Task: estimate the RPBE//rev-vdW-DF2 result for the dissociation of adsorbed CH3CCHC(CH3)O into adsorbed CH3CCHC(CH2)O and H on Mo(110) (remark: not checked against measurements).
Answer: reaction energy for separately adsorbed reactants and products -0.35 eV

Q: What does optB88-vdW//rev-vdW-DF2 give for the dissociation of adsorbed CH3CH2CHC into adsorbed CH2CH2CHC and H on Ru(0001) (remark: not checked against measurements)?
A: The reaction energy for separately adsorbed reactants and products is 0.00 eV.

Q: What does rev-vdW-DF2 give for the dissociation of adsorbed CH3C(O)CHCHCHC into adsorbed CH2C(O)CHCHCHC and H on Rh(211) (remark: not checked against measurements)?
A: The reaction energy for separately adsorbed reactants and products is 0.02 eV.

Q: What does r2SCAN on r2SCAN+rVV10 geometries give for the reaction Al-O + HF → Al-F + H-O of one molecule with one Al-O bond in amorphous Zr2Al2O7 (lowest found in a search over such bonds) (remark: the same calculation in r2SCAN+rVV10 missed its lab check on reaction energies; a learned potential made the glass; the search is unsure in glasses with a metal; the attacked bond doesn't fully break)?
A: The net reaction energy E_rxn (reference: molecule in vacuum and empty glass matrix, negative values favorable) is -1.14 eV.

Task: estimate the optB88-vdW//r2SCAN+rVV10 result for the reaction Ru(acac)2(CO)2 → Ru(acac)(CO)2* + acac* (with further changes of bonds; Ru(acac)2(CO)2 = bis(acetylacetonato)dicarbonylruthenium) on clean (001) surface of C54-TiSi2 (supercell area of 1.57 nm²) (remark: not checked against measurements; other bonds change too; the slab has a lower form).
Answer: energy of the adsorbed products relative to the separated reactants -4.26 eV

Task: estimate the rev-vdW-DF2 result for the reaction AlH(Me-amd)* → Al(Me-amd)* + H* on Al/Rh-terminated RhAl(110) (Me-amd: N,N'-dimethylacetamidinate) (remark: this method puts whole depositions too far uphill).
Answer: reaction energy for separately adsorbed reactants and products -0.03 eV

Task: estimate the HSE06-D3(BJ)//r2SCAN+rVV10 result for the reaction GeCl2(g) → GeCl2* (addition to dangling bonds; the Ge atom bridges the two sites) at the two atoms of the upper terrace's last dimer (bare Si and bare Si) on 2×1-reconstructed Si(001) with rebonded SB steps, otherwise H-terminated (surface supercell of 4.73 nm²) (remark: not checked against measurements).
Answer: reaction energy relative to the separated reactants -1.95 eV

Q: What does optB88-vdW//rev-vdW-DF2 give for AlI* + H* → Al* + HI* on Al/Ir-terminated IrAl(110) (remark: this method puts whole depositions too far uphill)?
A: The reaction energy for separately adsorbed reactants and products is 2.08 eV.

Q: What does r2SCAN+rVV10 give for the reaction O-H* + Mo(MeCp)(CO)2(NO) → O-Mo(CO)2(NO)* + MeCpH (Mo(MeCp)(CO)2(NO) = dicarbonyl(methylcyclopentadienyl)(nitrosyl)molybdenum) at a full inhibitor layer of bis(dimethylamino)dimethylsilane (bound by SiMe2(NMe2)2 + H* → SiC4H12N* + C2H7N; 1.8 per nm²) on OH-terminated amorphous Al2O3 (7.2 OH nm⁻²) (supercell area of 1.11 nm²) (remark: not checked against measurements; one patch of a glass that a learned potential made; the slab has a lower form)?
A: The energy of the adsorbed products relative to the separated reactants is 1.46 eV and the overall energy change of reaction from isolated reactants to isolated products is 1.06 eV.

Task: estimate the RPBE//rev-vdW-DF2 result for the dissociation of adsorbed CH3N(CH2)NH2 into adsorbed CH3N(CH)NH2 and H on W(110) (remark: not checked against measurements).
Answer: reaction energy for separately adsorbed reactants and products -0.71 eV

Q: What does optB88-vdW//rev-vdW-DF2 give for the reaction Ni(PF3)4* → Ni(PF3)3* + PF3* on Al/Ni-terminated NiAl(110) (remark: this method puts whole depositions too far uphill)?
A: The reaction energy for separately adsorbed reactants and products is -1.08 eV.

Q: What does HSE06-D3(BJ)//r2SCAN+rVV10 give for the reaction O-H* + O-Hf(C5H5)(NMe2)2* → (O)2Hf(C5H5)(NMe2)* + HNMe2 (later ligand exchange; following O-H* + HfCp(NMe2)3 → O-Hf(C5H5)(NMe2)2* + HNMe2; the grafted Hf is bonded to one O of the surface) on amorphous SiO2 with a surface OH concentration of 4.1 per nm² (surface supercell of 1.45 nm²) (remark: not checked against measurements; one patch of a glass that a learned potential made)?
A: The reaction energy with products at infinite separation is 0.14 eV, the ΔE_rxn (adsorbed products, before desorption) is -0.38 eV and the product desorption energy is 0.53 eV.

Task: estimate the r2SCAN on r2SCAN+rVV10 geometries result for the reaction Si-O + HF → Si-F + H-O of one molecule with one Si-O bond in a-MgSiO3 (one bond selected for low product energy, r = 1.62 Å, CN(attacked Si) = 4 O, CN(leaving O) = 1 Si + 2 Mg, angles to the bond at the leaving atom 91° and 170°) (remark: the same calculation in r2SCAN+rVV10 missed its lab check on reaction energies; a learned potential made the glass; other bonds change too; the search is unsure in glasses with a metal; the molecule splits at another bond first).
Answer: net reaction energy E_rxn (reference: molecule in vacuum and empty glass matrix, negative values favorable) -1.07 eV

Q: What does rev-vdW-DF2//r2SCAN+rVV10 give for the reaction N-H* + MoCl5 → N-MoCl4* + HCl at a full inhibitor layer of octylphosphonic acid (bound by OctPO3H2 + NH2* → PC8H18O3* + NH3; 4.3 per nm²), less one molecule per cell, on amorphous Si3N4 with 4.3 NH2 and 4.3 NH per nm² (1.16 nm² cell) (remark: not checked against measurements; its edge-sharing tetrahedra may be unusually reactive; one patch of a glass that a learned potential made; the reference layer relaxed to a lower form; the slab has a lower form)?
A: The overall energy change of reaction from isolated reactants to isolated products is 2.20 eV.

Task: estimate the HSE06-D3(BJ)//r2SCAN+rVV10 result for the reaction O-H* + MoCl5 → O-MoCl4* + HCl on OH-terminated amorphous HfO2 (6.7 OH nm⁻²) (supercell area of 1.19 nm²) (remark: not checked against measurements; one patch of a glass that a learned potential made; other bonds change too).
Answer: energy of the adsorbed products relative to the separated reactants -2.58 eV, overall energy change of reaction from isolated reactants to isolated products -1.96 eV and by-product desorption energy 0.62 eV

Task: estimate the rev-vdW-DF2 result for the Ir(211) surface reaction cyclo[CH(O)CH2CH2CHCHCH2CH2CH]* → 1,5-cyclooctadiene* + O* (cod: 1,5-cyclooctadiene) (remark: not checked against measurements).
Answer: reaction energy for separately adsorbed reactants and products -0.90 eV

Task: estimate the rev-vdW-DF2 result for the dissociation of adsorbed CH3N(CH)CH2 into adsorbed CH3NCH2 and CH on the Al-terminated RuAl(100) surface (remark: not checked against measurements).
Answer: reaction energy for separately adsorbed reactants and products 0.37 eV